Simulation summary

## C on O's site with added H near the interface of amorphous HfO2 on amorphous InGa3Zn2O8, 0.1 Å into the amorphous HfO2 from interface 1
HISS results
remark: one site in one model; the glass itself may hold the carrier; the passivant doesn't stay bonded at the defect; includes a wider rearrangement of the stack; its depth differs with its charge; the same calculation in HSE06 missed its lab check
(+7/+5) charge transition level above the VBM of amorphous InGa₃Zn₂O₈: 3.52 eV

## near-interfacial N_i defect in an a-Al₂O₃/a-InGa₃Zn₂O₈ stack, 0.7 Å into the amorphous InGa3Zn2O8 from interface 2, bonded to 1 In + 2 O at charge +3, bonded to 1 Ga + 1 O + 2 Zn at charge -1
r2SCAN results
remark: one site in one model; the glass itself may hold the carrier; includes a wider rearrangement of the stack; the same calculation in HSE06 missed its lab check
(+2/+1) charge transition level above the VBM of amorphous InGa₃Zn₂O₈: 1.33 eV
(+1/0) charge transition level above the VBM of amorphous InGa₃Zn₂O₈: 1.47 eV